First-principles data

compound & space group & case & method & remark & E_form [eV] \\
\hline
GeSi₇ & P2/c & neutral Ge self-interstitial, 32-atom cell, Si-rich & r2SCAN meta-GGA & - & 4.03 \\
In₃Al₅PAs₇ & Cm & neutral P self-interstitial, 48-atom cell, from the pure elements & DFT-LDA & doubtful: it includes the strain energy of another functional's geometry & 2.14 \\
Sc₅Ga₂Si & Fmmm & neutral Sc vacancy (11-fold site), 32-atom cell, from the pure elements & r2SCAN+D3(BJ)-ATM & - & 2.24 \\
ScBi₃O₆ & P2₁/c & neutral Bi vacancy (6-fold site), 40-atom cell, from the pure elements & SevenNet-0 (machine-learned potential) & - & 2.93 \\
SrZrPd2 & P4/mmm & neutral Sr vacancy, 32-atom cell, from the pure elements & r2SCAN+D3(BJ) & - & 1.20 \\
MgZn₅S₅Se & Cm & neutral S vacancy (site 4 of 5), 36-atom cell, from the pure elements & SG4 & doubtful: it includes the strain energy of another functional's geometry & 3.77 \\
Zr₃Ti₃Au₂ & Pmm2 & neutral Au vacancy (site 2 of 2), 32-atom cell, from the pure elements & DFT (PBEsol) & - & 4.21 \\
HgZn₅Se₃Te₃ & P3m1 & neutral Te self-interstitial, 36-atom cell, from the pure elements & BLYP & doubtful: it includes the strain energy of another functional's geometry & 3.31 \\
Ti₄Nb₄Zn & I4/mmm & neutral Nb antisite on the Ti site, 27-atom cell, from the pure elements & SevenNet-l3i5 (machine-learned potential) & - & 0.08 \\
AgCuHgGeTe₄ & I4̄ & neutral Te antisite on the Ge site, 32-atom cell, from the pure elements & PBEsol+D3(BJ) & doubtful: it includes the strain energy of another functional's geometry & 1.26 \\
Cu₂HgI₄ & P4̄2m & neutral Hg antisite on the I site, 28-atom cell, from the pure elements & DFT (PBEsol) & - & 1.70 \\
Ca₂ScPt₇P₃ & I4̄m2 & neutral Pt vacancy (site 3 of 4), 26-atom cell, from the pure elements & BEEF-vdW & doubtful: it includes the strain energy of another functional's geometry & 1.53 \\